First-principles data

With HISS, we obtain for NaRh2H7 (space group I4/mmm) a HISS-predicted energy gap of 0.69 eV and a theoretical Eg^dir − Eg (HISS) of 0.00 eV.
Calculations on Li5CuS3 (space group P3m1) with HISS yield a HISS-predicted energy gap of 3.63 eV and a theoretical Eg^dir − Eg (HISS) of 0.30 eV.
With HISS, we obtain for CsCaBi (space group P4/nmm) a HISS-predicted energy gap of 1.75 eV and a theoretical Eg^dir − Eg (HISS) of 0.15 eV.